Simulation summary

Calculations on the solute element Co at the (111)-oriented free surface of Rh (Fm-3m, no. 225) (unreconstructed, with the B step (close-packed, with a triangular microfacet), on the vicinal (332) surface with terraces 12.3 Å wide, one Co per 8.0 Å of step, with Co attached to the step as an adatom) with GGA-PBEsol yield a magnetic moment of Co of 2.0 μB.